First-principles data

Q: What does r2SCAN give for the Au-Sn compound AuSn3 [I4/mmm, no. 139]?
A: The average volume per atom is 26 A^3/atom.

Q: What does r2SCAN give for the Ti-Ta-Fe compound TiTa2Fe3 [P4/mmm, no. 123]?
A: The average volume per atom is 14 A^3/atom.

Task: estimate the r2SCAN+rVV10 result for KAgPuS3 (potassium silver plutonium sulfide) [P2_1/m, no. 11].
Answer: average volume per atom 25 A^3/atom

Q: What does r2SCAN+rVV10 give for SrCeAg2Br8 [P-1]?
A: The average volume per atom is 32 A^3/atom.

Q: What does r2SCAN give for Sc5P2 [P-1]?
A: The average volume per atom is 20 A^3/atom.

Q: What does r2SCAN give for the Ir-Ga compound Ir2Ga13 [P-1, no. 2]?
A: The average volume per atom is 18 A^3/atom.

Q: What does r2SCAN give for the La-Ag-Sn compound LaAgSn2 [Cmcm, no. 63]?
A: The average volume per atom is 27 A^3/atom.

Task: estimate the r2SCAN result for La3Ni9Si2 (lanthanum nickel silicide) [Immm, no. 71].
Answer: average volume per atom 16 A^3/atom

Task: estimate the r2SCAN result for the Pd-Pt-In compound PdPt3In [Pnma, no. 62].
Answer: average volume per atom 16 A^3/atom

Task: estimate the r2SCAN+rVV10 result for KTlGe2Cl6 [C2/c, no. 15].
Answer: average volume per atom 29 A^3/atom

Q: What does r2SCAN give for CaMgTi2O6 (calcium magnesium titanium oxide) [C2/c, no. 15]?
A: The average volume per atom is 13 A^3/atom.

Task: estimate the r2SCAN result for the Nb-Mn-In compound Nb2MnIn [P4/mmm, no. 123].
Answer: average volume per atom 18 A^3/atom